{"compound": "ZrVN2", "space_group": "P-3m1", "method": "PBE", "DOS within ~0.2 eV of E_F [states/eV per atom]": 0.556, "⟨v_F⟩ [10⁵ m/s]": 2.971, "spin polarization near the Fermi level [%]": 26.96, "maximum spin magnetic moment on a single atom [μ_B]": 0.926}
{"compound": "AsFeNi2O6", "space_group": "R3", "method": "MACE-MPA-0 (machine-learned potential)", "average volume per atom [Å3/atom]": 10.0}
{"compound": "RhCuAl4", "space_group": "I422", "method": "PBEsol", "DOS within ~0.2 eV of E_F [states/eV per atom]": 0.413}
{"compound": "dihafnium nitride (Hf2N)", "space_group": "P42/mnm", "system": "P = 8 GPa", "method": "PBEsol", "DOS within ~0.2 eV of E_F [states/eV per atom]": 0.414}